First-principles data

crystal & symmetry & case & method & remark & electron band mass [m₀] \\
\hline
BaLiS3Y & P21/m, no. 11 & - & AM05 & - & 0.47 \\
HfPtS6Sn & Cm, no. 8 & - & rev-vdW-DF2 & doubtful & 1.19 \\
AlF6NiTl & P312, no. 149 & - & mBJ & - & 6.01 \\
hemusite (Cu6MoS8Sn) & - & at 8 GPa & GLLB-SC & - & 2.45 \\